Simulation summary

crystal	symmetry	case	theory	remark	substitution energy [eV]
Ga₂In₅P₄As₃	Cm, monoclinic	silicon-for-phosphorus substitution (site 3 of 4), 1-in-12 replacement	r²SCAN+rVV10	-	1.86
MgSn3Zn4O8	Pm	S substituting for O (site 8 of 8), 1 in 16	DFT-LDA	doubtful: it includes the strain energy of another functional's geometry	3.39
AlPtHfLi	F4̄3m, cubic	zinc-for-aluminum substitution, 1-in-8 replacement	SevenNet-l3i5 (machine-learned potential)	-	0.41
AlTa₄Ge	P4/mcc, tetragonal	niobium-for-tantalum substitution, 1-in-16 replacement	hybrid DFT (HSE06)	-	-0.07
SnCu₃	P6₃/mmc, hexagonal	gallium-for-copper substitution, 1-in-18 replacement	MACE-MPA-0 (machine-learned potential)	-	0.26
AlAu₂Ca	Pnma, orthorhombic	zinc-for-aluminum substitution, 1-in-8 replacement	hybrid DFT (HSE06)	-	0.42
Li₂Ba₂SbBi	P6̄m2, hexagonal	selenium-for-bismuth substitution, 1-in-4 replacement	MACE-MPA-0 (machine-learned potential)	-	-1.43
GeAs₂Te₄	R3̄m, rhombohedral	rhenium-for-tellurium substitution (3-fold site), 1-in-16 replacement	rVV10	doubtful	1.85